DFT results

| compound | symmetry | method | remark | result |
|---|---|---|---|---|
| MnIr4 | I4/m | r2SCAN | not the ground state | elastic constant C13 203.7 GPa; elastic constant C33 471.1 GPa; elastic constant C44 223.1 GPa; largest spin moment on one atom 3.630 μB; Poisson's ratio (Hill average) 0.245; longitudinal speed of sound in a polycrystal 5.267 km/s |
| RhAuSn2 | P-3m1 | PBEsol | - | elastic constant C13 83.84 GPa; elastic constant C33 242.0 GPa; elastic constant C44 53.73 GPa; Poisson's ratio (Hill average) 0.359; longitudinal speed of sound in a polycrystal 3.982 km/s; transverse speed of sound in a polycrystal 1.869 km/s |
| PtAuAg2 | P-6m2, no. 187 | PBEsol | - | elastic constant C13 115.0 GPa; elastic constant C33 245.5 GPa; elastic constant C44 28.89 GPa; Poisson's ratio (Hill average) 0.375; longitudinal speed of sound in a polycrystal 3.857 km/s; transverse speed of sound in a polycrystal 1.725 km/s |
| Cs5AuBr4 | I4/mmm, no. 139 | PBEsol | - | elastic constant C13 3.53 GPa; elastic constant C33 28.83 GPa; elastic constant C44 2.88 GPa; Poisson's ratio (Hill average) 0.303; longitudinal speed of sound in a polycrystal 2.132 km/s; transverse speed of sound in a polycrystal 1.133 km/s |
| BZrN2Cl | I-4m2, no. 119 | PBEsol | - | elastic constant C13 95.41 GPa; elastic constant C33 289.0 GPa; elastic constant C44 16.00 GPa; Poisson's ratio (Hill average) 0.389; longitudinal speed of sound in a polycrystal 6.794 km/s; transverse speed of sound in a polycrystal 2.895 km/s |
| SrCo2Sb2 | I4/mmm, no. 139 | PBEsol | - | elastic constant C13 56.29 GPa; elastic constant C33 109.5 GPa; elastic constant C44 39.33 GPa; largest spin moment on one atom 0.776 μB; Poisson's ratio (Hill average) 0.286; longitudinal speed of sound in a polycrystal 4.245 km/s |
| LaYSeS | R3m | PBEsol | - | elastic constant C13 75.08 GPa; elastic constant C33 117.0 GPa; elastic constant C44 70.02 GPa; Poisson's ratio (Hill average) 0.297; longitudinal speed of sound in a polycrystal 4.866 km/s; transverse speed of sound in a polycrystal 2.614 km/s |
| Mn3Fe4Pd3Ni4 | P4mm, no. 99 | PBEsol | - | elastic constant C13 164.1 GPa; elastic constant C33 258.1 GPa; elastic constant C44 112.9 GPa; largest spin moment on one atom 3.670 μB; Poisson's ratio (Hill average) 0.312 |
| B4PAs2Sb | R3m, no. 160 | PBEsol | - | elastic constant C13 41.70 GPa; elastic constant C33 330.8 GPa; elastic constant C44 107.3 GPa; Poisson's ratio (Hill average) 0.159; Vickers hardness (empirical estimate) 17.90 GPa; longitudinal speed of sound in a polycrystal 7.574 km/s |
| MnAg3Se4 | I-42m | PBEsol | - | elastic constant C13 57.14 GPa; elastic constant C33 60.38 GPa; elastic constant C44 6.67 GPa; largest spin moment on one atom 2.375 μB; Poisson's ratio (Hill average) 0.449; longitudinal speed of sound in a polycrystal 3.379 km/s |
| TaRhNiCu | I-4m2, no. 119 | PBEsol | - | elastic constant C13 207.1 GPa; elastic constant C33 346.4 GPa; elastic constant C44 119.6 GPa; Poisson's ratio (Hill average) 0.334; longitudinal speed of sound in a polycrystal 5.312 km/s; transverse speed of sound in a polycrystal 2.654 km/s |
| MgCdZn2Te4 | P3m1, no. 156 | PBEsol | - | elastic constant C13 27.61 GPa; elastic constant C33 82.71 GPa; elastic constant C44 12.45 GPa; Poisson's ratio (Hill average) 0.334; longitudinal speed of sound in a polycrystal 3.505 km/s; transverse speed of sound in a polycrystal 1.749 km/s |
| FeIrGa | P-62m | PBEsol | - | elastic constant C13 106.5 GPa; elastic constant C33 312.3 GPa; elastic constant C44 53.50 GPa; largest spin moment on one atom 2.757 μB; Poisson's ratio (Hill average) 0.349; longitudinal speed of sound in a polycrystal 4.740 km/s |
| GaAl4As4Sb | I-4m2, no. 119 | PBEsol | - | elastic constant C13 50.19 GPa; elastic constant C33 100.1 GPa; elastic constant C44 46.97 GPa; Poisson's ratio (Hill average) 0.267; Vickers hardness (empirical estimate) 5.595 GPa; longitudinal speed of sound in a polycrystal 5.311 km/s |
| ScAl2Si | I-4m2, no. 119 | PBEsol | - | elastic constant C13 43.89 GPa; elastic constant C33 200.0 GPa; elastic constant C44 83.95 GPa; Poisson's ratio (Hill average) 0.183; longitudinal speed of sound in a polycrystal 7.868 km/s; transverse speed of sound in a polycrystal 4.902 km/s |
| In2Al3P4Sb | R3m, no. 160 | PBEsol | - | elastic constant C13 38.53 GPa; elastic constant C33 135.3 GPa; elastic constant C44 31.00 GPa; Poisson's ratio (Hill average) 0.281; Vickers hardness (empirical estimate) 5.380 GPa; longitudinal speed of sound in a polycrystal 5.522 km/s |
| Fe2NiGa | P4/mmm, no. 123 | PBEsol | - | elastic constant C13 147.3 GPa; elastic constant C33 286.3 GPa; elastic constant C44 104.1 GPa; largest spin moment on one atom 2.350 μB; Poisson's ratio (Hill average) 0.368 |
| FeCo3Ni4 | R3m, no. 160 | PBEsol | - | elastic constant C13 117.2 GPa; elastic constant C33 435.6 GPa; elastic constant C44 75.03 GPa; largest spin moment on one atom 2.372 μB; Poisson's ratio (Hill average) 0.313; longitudinal speed of sound in a polycrystal 6.180 km/s |
| Rb2K2BeAs2 | R-3m, no. 166 | PBEsol | - | elastic constant C13 7.63 GPa; elastic constant C33 39.87 GPa; elastic constant C44 3.04 GPa; Poisson's ratio (Hill average) 0.327; longitudinal speed of sound in a polycrystal 3.020 km/s; transverse speed of sound in a polycrystal 1.531 km/s |
| Na2AgCl3 | I4/mmm | AM05 | - | elastic constant C13 16.47 GPa; elastic constant C33 52.26 GPa; elastic constant C44 9.70 GPa; Poisson's ratio (Hill average) 0.307; longitudinal speed of sound in a polycrystal 3.713 km/s; transverse speed of sound in a polycrystal 1.959 km/s |
| MoFe3Ir12 | P4/mmm | PBEsol | not the ground state | elastic constant C13 169.0 GPa; elastic constant C33 466.9 GPa; elastic constant C44 231.0 GPa; largest spin moment on one atom 2.673 μB; Poisson's ratio (Hill average) 0.207 |
| MnCo4Al5 | P4/mmm | PBEsol | - | elastic constant C13 131.2 GPa; elastic constant C33 257.6 GPa; elastic constant C44 151.7 GPa; largest spin moment on one atom 1.950 μB; Poisson's ratio (Hill average) 0.237; longitudinal speed of sound in a polycrystal 7.387 km/s |
| V2AlN | R-3m, no. 166 | PBEsol | - | elastic constant C13 116.5 GPa; elastic constant C33 359.1 GPa; elastic constant C44 15.33 GPa; Poisson's ratio (Hill average) 0.369 |
| NbV4Fe5 | P4/mmm, no. 123 | PBEsol | - | elastic constant C13 199.3 GPa; elastic constant C33 342.5 GPa; elastic constant C44 85.22 GPa; largest spin moment on one atom 0.952 μB; Poisson's ratio (Hill average) 0.348; longitudinal speed of sound in a polycrystal 6.609 km/s |